When the (100) surface of Rb2PdH4 in P42/mnm is calculated with r²SCAN, the surface energy per unit area is 0.21 J m-2.
When HfGa$_5$La$_3$O$_{14}$ in No. 150 is calculated with r²SCAN (on a learned potential's structures, which DFT didn't relax again where its forces were small, with any size correction from that potential's own relaxations), the migration energy E$_m$ of H_i along the easiest route is 0.55 eV.
We ran r²SCAN on a neutral Pt vacancy in Ta5NbIr4Pt2Al4Sb2 in Amm2 (Pt-rich) and found that its ΔE$_f$ is 2.08 eV.
When MgGd$_2$O$_2$Se$_2$ in No. 166 is calculated with r²SCAN, the computed E$_{gap}$ is 2.64 eV.
When MgLaGe (001) in No. 129 is calculated with r²SCAN, the work function φ is 2.68 eV.
We ran r²SCAN+rVV10 on Bi$_2$B$_3$Br$_3$ (112) in No. 140 and found that its IP is 5.51 eV.
When LiCo6Ge6 in P6/mmm is calculated with r²SCAN, the density is 8.06 g/cm³, the formation energy ΔE$_{cp}$ relative to the most competing phases is 20 meV per atom, the atomization energy per atom is 4.21 eV per atom and the density of states at the Fermi level is 0.49 per eV per atom. As measured, LiCo6Ge6 (P6/mmm) has a density of 7.67 g/cm³.
We ran r²SCAN on the (411) surface of Pt8Be in I4/mmm and found that its surface energy per unit area is 1.80 J m-2.